compound & symmetry & method & result \\
\hline
Cu$_2$CdSiSe$_4$ & Pmn2$_1$ & r²SCAN & √⟨u²⟩ per Cartesian component for Cu at 298 K 0.135 Å; √⟨u²⟩ per Cartesian component for Cd at 298 K 0.131 Å; √⟨u²⟩ per Cartesian component for Si at 298 K 0.093 Å; √⟨u²⟩ per Cartesian component for Se at 298 K 0.103 Å \\
Ba$_3$HfIr$_2$O$_9$ & P6$_3$/mmc & r²SCAN & √⟨u²⟩ per Cartesian component for Ba at 298 K 0.080 Å; √⟨u²⟩ per Cartesian component for Hf at 298 K 0.054 Å; √⟨u²⟩ per Cartesian component for Ir at 298 K 0.050 Å; √⟨u²⟩ per Cartesian component for O at 298 K 0.083 Å \\